Calculated properties

Ba₃Sm₄O₉ (space group R3) by r²SCANh → volume per atom 18.1 A^3/atom
V₂MoO₆ (space group P2₁/c) by r²SCAN+U → volume per atom 10.4 A^3/atom